Simulation summary

Within BLYP, rhombohedral Ga4Al2N3AsP2 (space group R3) (+2.4% isotropic strain within the (0001) plane) is found to have a N(E) within ~0.4 eV of EF of 0.077 states/eV per atom. hexagonal Y-Ru-Al-Sn compound YRu3AlSn (space group P63/mmc) was studied in DFT (r2SCAN), where its N(E) within ~0.4 eV of EF equals 1.046 states/eV per atom and its total energy with respect to the P-6m2-ordered phase equals 21.77 meV atom⁻¹. trigonal Zr4SSe6Te (space group P3m1) was studied in r²SCAN+D3(BJ), where its N(E) within ~0.4 eV of EF equals 0.192 states/eV per atom, its G_Hill equals 22.72 GPa, its E_VRH equals 55.48 GPa, its c11 equals 109.7 GPa, its c12 equals 22.21 GPa and its c13 equals 9.42 GPa. Ti2V6SiGe3 (space group C2) was studied in DFT-PBEsol, where its N(E) within ~0.4 eV of EF equals 0.918 states/eV per atom. cubic Cr-Au compound CrAu3 (space group Pm-3m) (spin spiral, turn angle 120°) was studied in DFT-PBEsol, where its N(E) within ~0.4 eV of EF equals 0.450 states/eV per atom, its largest atomic spin magnetic moment equals 3.648 Bohr magnetons and its energy relative to the ferromagnetically initialized state equals 31.54 meV per Cr atom. Within BEEF-vdW, trigonal TaSn4S6Se4 (space group P3m1) is found to have a N(E) within ~0.4 eV of EF of 0.189 states/eV per atom. Within DFT-PBEsol, trigonal PbSi5Ge6 (space group P3m1) (at a pressure of 1 GPa) is found to have a N(E) within ~0.4 eV of EF of 0.169 states/eV per atom. Within vdW-DF2, tetragonal Ni-Co-Ir compound Ni13CoIr2 (space group P4/mmm) is found to have a N(E) within ~0.4 eV of EF of 1.661 states/eV per atom, an electron spin polarization in an energy window around EF of -33.98 % and a largest atomic spin magnetic moment of 1.649 Bohr magnetons. Within mBEEF, rhombohedral Pt-Au-Sn compound Pt3AuSn8 (space group R-3) (at a pressure of 4.5 GPa) is found to have a N(E) within ~0.4 eV of EF of 0.465 states/eV per atom. Within DFT-PBEsol, monoclinic Cd3Sn3Se5Te (space group C2/m) is found to have a N(E) within ~0.4 eV of EF of 0.204 states/eV per atom. Within AM05, orthorhombic Nb-Ru-Ni compound Nb3Ru5Ni4 (space group Pmmm) (-3% biaxial strain in (100), no Poisson relaxation) is found to have a N(E) within ~0.4 eV of EF of 0.799 states/eV per atom. Zr2FeSi3 (space group P63/mmc) was studied in vdW-DF3-opt1, where its N(E) within ~0.4 eV of EF equals 0.668 states/eV per atom.